First-principles data

Crystal  Space group  Method  Remark  Result
TiCoSi  P-62m  LAK  -  spectral reflectance at 589 nm 54.77 %; optical constant n at 589 nm 3.910; k at 589 nm 3.236; optical constant n at 193 nm 2.140; k at 193 nm 1.706
W$_2$VMoSe$_8$  P2, no. 3  rev-vdW-DF2  -  spectral reflectance at 589 nm 38.88 %; optical constant n at 589 nm 3.355; k at 589 nm 1.729; optical constant n at 193 nm 1.600; k at 193 nm 1.873
Ta2TiNb3Pt2  C2  SOGGA  -  spectral reflectance at 589 nm 66.36 %; optical constant n at 589 nm 4.042; k at 589 nm 4.757; optical constant n at 193 nm 1.712; k at 193 nm 2.737
InSiO$_3$  P$\bar{3}$1m, no. 162  HSE06+BSE  -  spectral reflectance at 589 nm 11.16 %; optical constant n at 589 nm 2.003
cubic TaKO$_3$  -  r2SCAN meta-GGA  doubtful: two programs disagree under PBEsol  spectral reflectance at 589 nm 16.07 %; k at 193 nm 1.625
Sn$_3$TaTe$_5$SSe$_2$  Pm, no. 6  rev-vdW-DF2  -  spectral reflectance at 589 nm 45.80 %; optical constant n at 589 nm 2.883; k at 589 nm 2.489; optical constant n at 193 nm 1.143; k at 193 nm 1.983
Cs2AgCuBr6  I4/mmm  DFT (PBEsol)  -  spectral reflectance at 589 nm 15.55 %; optical constant n at 589 nm 1.289; k at 589 nm 0.931; optical constant n at 193 nm 2.241; k at 193 nm 0.700
PtAu3B4  C222  MVS  -  spectral reflectance at 589 nm 37.76 %; optical constant n at 589 nm 1.454; k at 589 nm 1.823; optical constant n at 193 nm 1.615; k at 193 nm 1.766